DFT results

[DFT (LDA)] TiAsCl (P3m1) (remark: doubtful): static permittivity = 44.3
[rev-vdW-DF2] Sc2Ge2Se5 (P-3m1): hole mass (harmonic mean over directions) = 0.680 m_e